With r²SCAN, we obtain for LuNa2F6 [P1, No. 1] a theoretical direct band gap of 0.83 eV.